Computed values

r²SCAN gives Pt replacing Ni (PtNi) in MgCu2-type CeNi₂ (sublattice concentration 1/16) an a of 7.164 Å, an average of the 6 shortest interatomic distances from the doping site of 2.583 Å and a per-atom volume change ΔV/V0 of 1.904 %. r²SCAN predicts that Ba₄Sr₃Ca₂ [C2/m] has an a of 19.82 Å, a b of 6.869 Å, a length of lattice vector c of 7.964 Å, a calculated density of 2.923 g/cm3, a mean nearest-neighbour (NN) spacing of 4.107 Å and a lattice parameter β (conventional cell) of 110.8 deg. r²SCAN gives In replacing Pb (InPb) in La₃PbC [R3̄m] (sublattice concentration 1/7) an a of 7.415 Å, a length of lattice vector c of 9.080 Å, an average of the 12 shortest interatomic distances from the doping site of 3.694 Å and a per-atom volume change ΔV/V0 of 0.157 %. r²SCAN gives Pd₃S₈ [R3̄] an a of 8.400 Å and a length of lattice vector c of 9.884 Å. HSE predicts that InGaSe₃ [Cc] has an a of 7.007 Å, a b of 12.14 Å and a length of lattice vector c of 7.016 Å. r²SCAN predicts that Ti6Ga2P [P-62m] has an a of 6.940 Å and a length of lattice vector c of 3.426 Å. r2SCAN+D3(BJ) gives SnHgSe2 [R3m] an a of 4.200 Å, a length of lattice vector c of 23.68 Å, a calculated density of 6.572 g/cm3, a mean nearest-neighbour (NN) spacing of 2.676 Å and an average interlayer distance d of 7.893 Å. r2SCAN+D3(BJ) predicts that TaMo₃Se₇Cl [Cm] (widely separated impurity pair) has an a of 11.52 Å, a b of 6.636 Å, a length of lattice vector c of 12.78 Å and a minimum Cl–Cl separation of 6.654 Å.